Computed values

1. near-interfacial V_O in an amorphous HfO2/Al2O3 bilayer, both layers amorphous, 0.5 Å from interface 2 in a-HfO2, coordinated by 1 Al and 3 Hf: r2SCAN meta-GGA (remark: one site in one model; a metastable level in HSE06; not converged with the cell's size; the same calculation in HSE06 missed its lab check) -1/-2 trap level above the valence band edge of amorphous HfO2 3.14 eV
2. near-interfacial H_i defect in an a-HfO2/a-SiO2 stack, distance to interface 2 = 2.5 Å, in a-SiO2, CN(O) = 1 at q = +1, CN(Si) = 1 at q = -1: HSE06 hybrid DFT (remark: one site in one model; a metastable level; includes a wider rearrangement of the stack; the H stays a proton, with its electrons on the stack's own atoms; this method missed its lab check) +1/0 trap level above the valence band edge of amorphous HfO2 4.95 eV, conduction band minimum of amorphous HfO2 minus the (+1/0) charge transition level 0.61 eV, +1/0 trap level above the valence band edge of amorphous SiO2 5.44 eV, conduction band minimum of amorphous SiO2 minus the (+1/0) charge transition level 2.03 eV